{"formula": "NdMn4Si2", "sg": "P4_2/mnm", "case": "temperature: 300", "xc": "Boltzmann equation in r2SCAN", "mean relative phonon linewidth at room temperature (BTE, r2SCAN) [%]": 0.93, "Wigner coherence term as a fraction of the total lattice thermal conductivity at room temperature (r2SCAN, Boltzmann transport) [%]": 1.88}
{"formula": "half-Heusler yttrium platinum bismuth", "case": "temperature: 300", "xc": "Boltzmann equation in r2SCAN+rVV10", "mean relative phonon linewidth at room temperature (BTE, r2SCAN) [%]": 0.81, "Wigner coherence term as a fraction of the total lattice thermal conductivity at room temperature (r2SCAN, Boltzmann transport) [%]": 0.44}